cubic SrTiO3 (Pm-3m) with Sb on 3.7% of the Ti sites (6.2×10²⁰ cm⁻³) (periodic array of neutral dopants, at the undoped r2SCAN lattice, no spin-orbit coupling) was studied in r2SCAN (remark: the same calculation in HSE06 missed its lab check; forms that distort the whole host were lower), where its theoretical Δ(EC − EV) of the pristine host with the same density n of jellium-compensated electrons equals 0.052 eV, its electron optical mass in the jellium-doped pure host at equal carrier density equals 0.717 mₑ and its Drude plasma frequency of the pristine host with the same electron concentration and a uniform compensating background equals 1.09 eV.

Within r2SCAN, a Ga atom (bonded to 4 O at 1.80 to 1.90 Å) (the lower in coupling of 2 such) in amorphous Ga-Zn oxide (Ga:Zn = 2:1) (defect-free, quenched sample 5) (remark: such values missed their lab check; a learned potential made the glass) is found to have a ⁷¹Ga quadrupolar coupling constant C_Q of 20.3 MHz and an asymmetry parameter η of the electric field gradient tensor of 0.32.

An O atom (bonded to 2 Ga and 1 Zn; 3.45 Å from the defect) at an O vacancy (charge +2; the missing O was bonded to 1 In, 1 Ga and 2 Zn; nearest metals Ga at 2.5 Å, In at 2.6 Å, Zn at 2.6 Å, Zn at 3.4 Å and Ga at 3.5 Å) in a-In–Ga–Zn–O with cation ratio In:Ga:Zn = 1:2:1 was studied in HSE06 on r2SCAN geometries (remark: such values missed their lab check; a learned potential made the glass), where its ¹⁷O C_Q equals 5.30 MHz.

An In atom (with a share of the trapped electrons; neighbours O at 2.14, 2.18 and 2.33 Å; nearest metal Zn at 2.70 Å; 1.86 Å from the defect) at an O vacancy holding one H (charge -1; as H on metal; the missing O was bonded to 1 In, 1 Ga and 1 Zn; nearest metals Zn at 1.7 Å, In at 1.9 Å, Ga at 2.3 Å, Ga at 2.6 Å and Ga at 3.1 Å) in a-InGaZnO₄ was studied in LAK ΔSCF on r2SCAN geometries (remark: not checked against measurements; a learned potential made the glass; it may ionize in a larger cell; metals trap two of the electrons, and in HSE06 such forms are almost never as stable as charge +1; without the cell's charged background, about 0.2 eV higher per unit of positive charge), where its indium 3d core-level binding energy minus its mean value in the film without defects equals -0.80 eV.

One H2 molecule in La₂Si₂O₇ (amorphous) was studied in transition-state theory on rev-vdW-DF2 on r2SCAN+rVV10 geometries (remark: not checked against measurements; a learned potential made the glass; uncertain by an order of magnitude or more; a real film may be far more permeable; in some cells a lower path may be missing, or the barrier is only a lower bound for its path, or a structure isn't fully relaxed, or the top is approximate, as no saddle converged), where its log10 permeability in mol/(m s Pa) at 25 °C (dilute-gas limit, median of 5 cells) equals -33.1, its log10 permeability in mol/(m s Pa) at 200 °C (dilute-gas limit, median of 5 cells) equals -25.7, its log10 permeability in mol/(m s Pa) at 400 °C (dilute-gas limit, median of 5 cells) equals -22.0 and its log10 permeability in mol/(m s Pa) at 900 °C (dilute-gas limit, median of 5 cells) equals -18.1.

Within r2SCAN+rVV10, anatase TiO₂:In,H (2 In replacing Ti, 2 interstitial H, 8-formula-unit cell) (most favorable arrangement found, P1 symmetry, no external stress, a ≤ b in the ideal anatase frame) (remark: this method missed its lab check) is found to have a ratio of the soft-mode dielectric strength to the ionic permittivity along a of 0.28.

An O atom (bonded to 2 W at 2.03 to 2.45 Å and 2 Hf at 2.12 to 2.35 Å; 2.4 Å from the defect's centre; 1.7 Å into the orthorhombic Hf0.5Zr0.5O2 from the electrode's outer plane that the polarization points away from) at interstitial H (0.9 Å outside the electrode's outer plane that the polarization points away from) in a stack of orthorhombic Hf₀.₅Zr₀.₅O₂ film between (001)-oriented tungsten electrodes, with 6.0 extra oxygen atoms per square nanometer was studied in PBEsol ΔSCF on r2SCAN geometries (remark: atoms' shifts narrowly missed their lab check; one small model of the interface; the stack has a lower, rebuilt form; the shift's zero is unsure by a few tenths of an eV), where its chemical shift of the O 1s line relative to its mean in defect-free orthorhombic Hf₀.₅Zr₀.₅O₂ 3 to 5.5 Å from the metal equals -0.54 eV, its initial-state part of the O 1s shift (relative to the mean line 3 to 5.5 Å from the metal in the orthorhombic Hf0.5Zr0.5O2 without the defect) equals 0.10 eV and its final-state (screening) part of the O 1s shift (relative to the mean line 3 to 5.5 Å from the metal in the orthorhombic Hf0.5Zr0.5O2 without the defect) equals -0.64 eV.

Within binary-encounter-Bethe (BEB) theory on G0W0 levels//ωB97X-D3(BJ), gaseous SiH3(SiMe3) (name: (trimethylsilyl)silane) (remark: not checked against measurements) is found to have an electron energy E_max at peak ionization cross section of 64 eV.

Within rev-vdW-DF2, the band of the O-H stretch of weakly hydrogen-bonded OH bonded to Si (3 modes per cell) at the reacting site before the step Mg-O-H* + HfCl4 → Mg-O-HfCl3* + HCl (earlier: MgCp2 binds at O-H and loses Cp as CpH, then H2O replaces the grafted group's Cp with OH, releasing CpH) on (101)-oriented alpha-cristobalite SiO₂ with 4.9 Q3 Si-OH surface sites per nm² (1.6 nm² per periodic cell) (remark: other bonds also changed, which the equation doesn't show) is found to have an average bond length for the stretching mode of 0.982 Å.

the interstitial Cu atom diffusing along the (0001) twin boundary of WC-prototype TaN was studied in RPBE (remark: not checked against measurements; a path might leave an antisite behind), where its migration barrier along the easiest direction, referenced to bulk equals -0.08 eV and its migration barrier in the easiest direction minus the bulk's, plus the segregation energy equals -0.12 eV.

a substrate-free HfO₂ film with a thickness of 2 cation layers, cut parallel to the (111) plane of the polar Pca21 crystal (polar axis ∥ c, 1×2 cell (90 Å²), 1 O²⁻ per cell adsorbed on the (+) face and as many removed from the (−) face, signs from as-cut P) was studied in HSE06 on r2SCAN+rVV10 geometries (remark: not checked against measurements; the film left that phase as it relaxed, and what it became depends on the search; the k-mesh can miss a band edge), where its P− surface electron affinity equals 2.04 eV.

Within r2SCAN, Hf on the Si site near the interface of HfO₂ on Si(001) (1.3 Å into the Si from interface 2, the lower (001) face of Si against HfO2, at a site bonded to 4 Si) (remark: one site in one model; includes a wider rearrangement of the stack; its depth differs with its charge) is found to have a disproportionation energy U_eff for 2 D^q → D^(q+1) + D^(q−1), q = 0 of 0.95 eV.

Within DLPNO-CCSD(T)/CBS//B3LYP-D4 plus ωB97M-V/SMD solvation, the aqueous cleavage of the Si-P bond of SiH2(OH)-PH2 (a cluster model of phosphorus-doped silicon) by F⁻ with NH4⁺ (with 3 extra water molecules treated explicitly, 1 mol L⁻¹ preassembled etchant, via an associative pathway) (remark: this method missed its lab check) is found to have a Gibbs energy of activation at 25 °C taken as the largest increase from the reactants or any preceding minimum of 45.9 kJ mol⁻¹ and a log10(k_Eyring/s⁻¹) per bond at 25 °C with 1 mol/L pre-associated etchant of 4.8.

A surface O atom (bonded to H and 5 Mg; donating 2 H bonds to O; level with the adsorbate-free surface's top heavy atom) beside reacted hexafluoroacetylacetone (enol) (split into C5HF6O2 (on Mg) and H (on O)) on pristine MgO (100) facet (adsorbate coverage of 0.71 per nm²) was studied in r2SCAN on r2SCAN+rVV10 geometries (remark: other products may be lower), where its net Bader charge of the oxygen atom in the ground state equals -1.56 e and its Bader atomic charge q(O) in the core-hole final state, hole charge counted equals -0.96 e.

α-Ga2O3 (R-3c) with Sn on 3.12% of the Ga sites (1.3×10²¹ cm⁻³) (periodic array of neutral dopants, at the undoped r2SCAN lattice, no spin-orbit coupling) was studied in HSE06 on r2SCAN geometries (remark: not checked against measurements), where its electron–dopant scattering potential (rms matrix element × cell volume) for states 0.70 Å⁻¹ apart and 1.31 eV from the band edge equals 94 eV Å³.

Within ωB97M(2) with measured sublimation enthalpies, the reaction Ir(hfac)(CO)2(g) + 5 NH3(g) → Ir(s) + 2 CO2(g) + 5 HCN(g) + 5/2 H2(g) + 6 HF(g) (hfac: hexafluoroacetylacetonate) (remark: the same calculation in ωB97M-V missed its lab check) is found to have a reaction enthalpy ΔH at T = 298 K of 4.52 eV.

Within r2SCAN, interstitial hydrogen in amorphous SnO₂ (156-atom supercell, sample 4, EF at the CBM, referenced to ½H₂) (remark: a learned potential made the glass; not checked against measurements; includes a lasting rearrangement of the glass) is found to have a formation energy at the energetically preferred site for a hydroxyl beside a pair of trapped electrons, net charge -1 of -0.62 eV.

A F-on-O substitution (F_{O}) in cubic yttrium oxide (spin-polarized, total moment 0 μB at charge state +1 and 1 μB at charge state 0) was studied in HSE06 + one-dimensional multiphonon theory (remark: from an extrapolated curve; near or past the s-wave limit, so it only shows fast capture; such values missed their lab check badly, and real capture can be far faster), where its direct MPE electron capture cross section at 300 K (initial charge +1) equals 3e-14 cm², its direct MPE electron capture cross section at 450 K (initial charge +1) equals 4.4e-14 cm², its electron trapping coefficient at 300 K via direct multiphonon emission, trap charge state +1 prior to capture equals 4.9e-07 cm³/s and its local Arrhenius activation energy of the electron-capture cross-section σn at about 300 K, trap charge +1 before capture equals 0.03 eV.

Within harmonic transition-state theory on r2SCAN+rVV10//rev-vdW-DF2, the reaction Rh(Me-amd)(CO)2* + O* → Rh(CH3NC(CH3)NCH2)(CO)2* + OH* on Rh(111) precovered with 10.2 O per nm² (1.57 nm² cell, Me-amd: N,N'-dimethylacetamidinate) (remark: the same calculation in rev-vdW-DF2 missed its lab check on clean surfaces' barriers; the barrier may be too high, as the path starts above the reactants' lowest state; the slab's lower magnetic state isn't used; may be too fast, as any rise to the separated fragments isn't counted) is found to have a log10 of the site-normalized forward rate constant in s⁻¹ at unit coverages, 200 °C of -4.6, a log10 of the site-normalized forward rate constant in s⁻¹ at unit coverages, 300 °C of -1.2 and a log10 of the site-normalized forward rate constant in s⁻¹ at unit coverages, 400 °C of 1.2.

Within a collision-limit estimate on PBE0-D3(BJ), the gas-phase reaction InH2(CF3) → InH2 + CF3 (remark: not checked against measurements) is found to have a log10 of the upper limit to the high-pressure-limit rate constant (s⁻¹) at 400 °C of -1.8.

Within r2SCAN+rVV10, a substrate-free Hf₀.₅Zr₀.₅O₂ film with a thickness of 6 cation layers, cut parallel to the (111) plane of the polar Pca21 crystal (polar axis c, Hf and Zr in alternate planes, with 1 × (OH⁻ added on the positive face and H⁺ added on the negative face), doped with 1 Si for Hf per 45 Å² cell, dopants in the outermost cation layer at the polarization's negative face) (remark: not checked against measurements; includes a lasting rearrangement of the host; sensitive to the arrangement of H) is found to have a ΔE_vac(doped) − ΔE_vac(undoped) with ΔE_vac taken as positive minus negative polar face of -0.89 eV.

a Ga dangling bond (backed by three N) with added NH2 near the interface of Al2O3 on Al0.25Ga0.75N(0001) (0.8 Å into the Al0.25Ga0.75N from interface 1, the Ga face, (0001), of Al0.25Ga0.75N against Al2O3) was studied in HSE06 (remark: one site in one model; the site was built around H, so may be tight; a lower structure may be missing; its depth differs with its charge; not checked against measurements), where its energy released on binding a free NH₂ radical (positive if bound), charge +1 throughout equals 0.82 eV.

Within r2SCAN, an Al-on-Sc substitution paired with a Zr-on-Sc substitution (Al_{Sc}–Zr_{Sc}) in bixbyite scandium oxide (C1-symmetric defect with net charge -1) is found to have an average Al–O bond length (3 bonds of the defect Al, 80-site supercell, single k-point) of 1.928 Å and a total spin magnetic moment of 0 Bohr magnetons.

Within ωB97M-V/C-PCM//B3LYP-D4, the aqueous cleavage of the Si-Si bond of Si(OH)3-Si(GeH3)3 (a cluster model of SiGe) by HF (3 further explicit waters, etchant at 1 mol/L, an alternative to the lowest path found, associative path) (remark: this method missed its lab check) is found to have a Gibbs energy of activation at 25 °C taken as the largest increase from the reactants or any preceding minimum of 77.2 kJ mol⁻¹.

Within r2SCAN with HSE06 band edges, a Ni-on-Al substitution (Ni_{Al}) in GaAl₃P₄ (space group P4̄3m, No. 215) (alloy with ordered site occupancies, growth conditions best suited to forming the defect, μ_Ni − μ_Ni(elemental) = -0.66 eV, μ_Al − μ_Al(elemental) = -1.19 eV) (remark: an unsure finite-size correction; not checked against measurements) is found to have a formation energy E_f of the defect with charge -3 for a Fermi level at the top of the valence band of 7.90 eV.

A random atom in amorphous In-Ga oxide (In:Ga = 1:5) (defect-free) was studied in HSE06 ΔSCF on r2SCAN geometries (remark: not checked against measurements; a learned potential made the glass), where its mean O 1s core-level binding-energy shift over 64 sites (relative to the O mean in the defect-free film) equals -0.02 eV, its O 1s core-level binding energy shift relative to the O average in the defect-free film (minimum over 64 sites) equals -0.88 eV, its O 1s chemical shift with respect to the average O 1s binding energy in the defect-free film, highest of 64 sites equals 0.98 eV, its 1σ of the O 1s CLS (N = 64 sites) equals 0.38 eV, its O 1s ⟨ΔEb⟩ over the 37 sites with bonds to 3 Ga (zero at the mean O binding energy of the film without defects) equals 0.07 eV and its O 1s XPS binding energy shift from the oxygen average of the defect-free film, mean of the 21 sites coordinated to 1 In and 2 Ga equals -0.13 eV.

Within r2SCAN+rVV10//rev-vdW-DF2, Al(CH₃)₂Cl(ads) → Al(CH₃)Cl(ads) + CH₃(ads) on Al₃Ta(110) (Al termination, Br precoverage 7.2 nm⁻²) (slab cell with a surface area of 1.4 nm²) (remark: the same calculation in rev-vdW-DF2 missed its lab check on clean surfaces' barriers; the barrier may be far too high, as the path may not begin at the reactant's lowest pose; the surface itself rearranges; counts from the reactant's rearranged layer; the top may be too high, as its layer is in a higher form than the reactant's; may include a further rebuilding of the surface) is found to have a saddle-point energy with respect to the gaseous reactant of 0.71 eV.

Al(CH₃)₂Cl on hfac-precovered (2.2 nm⁻²) Al-terminated θ-CuAl₂(001) (1.83 nm² cell, hfac: hexafluoroacetylacetonate) was studied in rev-vdW-DF2 (remark: the layer rearranges into a lower form than its reference; the layer has a lower arrangement that the search missed; the search may have missed a lower arrangement of the layer), where its work function change upon adsorption, ΔΦ equals -0.06 eV and its ω_max of the adsorbate (harmonic) equals 3029 cm-1.

Within transition-state theory on r2SCAN+rVV10, the etch step (*Si)2(*SiH)SiI + I2(g) → (*Si)(*SiH)SiI2 + *SiI (I2 breaking the Si-Si back bond) on Si(100)-2×1 with the dangling bond of every dimer atom saturated by one H (A_cell = 1.18 nm²) (remark: this method missed its lab check on barriers; a lower path may exist) is found to have a log10 reaction rate (s⁻¹ per free site, from gas, 1 Torr, 25 °C) of -18.4, a log10 reaction rate (s⁻¹ per free site, from gas, 1 Torr, 250 °C) of -9.8, a log10 reaction rate (s⁻¹ per free site, from gas, 1 Torr, 600 °C) of -5.1, a log10(k/s⁻¹) for barrier crossing from the adsorbed state at 25 °C of -14.0, a log10(k/s⁻¹) for barrier crossing from the adsorbed state at 250 °C of -2.7 and a log10(k/s⁻¹) for barrier crossing from the adsorbed state at 600 °C of 3.3.

A P-on-Ge substitution paired with a Sb-on-Si substitution (P_{Ge}–Sb_{Si}) in zinc-blende SiGe (an ordered alloy, charge +1, spin 1/2, about C3v symmetry, nucleus: Si with 4 Ge at 2.39 to 2.40 Å, 9.64 Å from the atom with the most spin, mean of 3 alike) was studied in HSE06 (remark: rough, as it's sensitive to the k-mesh; the isotropic part lacks core polarization), where its ²⁹Si Fermi contact term equals -15.3 MHz and its anisotropic ²⁹Si hyperfine constant b (A∥ = a + 2b) equals -0.22 MHz.

Within r2SCAN+rVV10, the band of the twist of NH2 bonded to Al and Hf (mixed with the bend of NH bonded to three Al; one mode per cell) at the reacting site after the step N-H* + N-Hf(NH2)3* → (N)2Hf(NH2)2* + NH3 (earlier: HfCl4 binds at N-H and loses Cl as HCl, then NH3 replaces the grafted group's Cl with NH2, releasing HCl (three times)) on (NH₂ + H)/AlN(101̄0) at full coverage (one NH₂ atop each surface Al, one H atop each surface N) (0.9 nm² per periodic cell) (remark: the product may have lower forms) is found to have an ω_harm of 984 cm-1 and a harmonic frequency with H replaced by D of 712 cm-1.

Within r2SCAN with a full core hole, an O atom (of a hydroxyl; neighbours In at 2.10 Å (which has 5 O), In at 2.27 Å (6 O); H at 0.981 Å; 0.98 Å from the defect) at interstitial H (charge +1; as a hydroxyl; nearest metals In at 2.6 Å, In at 2.6 Å, In at 2.6 Å, In at 2.7 Å and In at 2.8 Å) in a-In₂O₃ (broadened by 1 eV, energy scale aligned to the experimental peak of ZnO) (remark: such values missed their lab check; a learned potential made the glass) is found to have a leading-edge position of the O K-edge XAS at σ_abs = 0.25 Mb of 532.76 eV, a normalized first moment of the O K-edge XAS spectrum over 528–548 eV of 539.53 eV, a location of the 1st of 4 maxima in the O K-edge absorption cross-section of 534.6 eV, an O K-edge XAS peak position (peak 2 of 4) of 538.8 eV, an O K-edge XAS peak energy E_peak (3rd of 4) of 542.4 eV and a position of the 4th of 4 absorption peaks at the O K edge of 546.7 eV.